Computed values

| Compound | System | Functional | Remark | ¹⁷O C_Q [MHz] |
|---|---|---|---|---|
| amorphous InGaZnO4 quenched at 270 K/ps | O atom (bonded to 2 Ga and 1 Zn; 3.09 Å from the defect) at interstitial H (charge +1; as a hydroxyl; nearest metals Zn at 2.3 Å, Zn at 2.4 Å, Ga at 2.5 Å, Ga at 2.8 Å and In at 3.2 Å) | HSE06 on r2SCAN geometries | such values missed their lab check; a learned potential made the glass | 4.91 |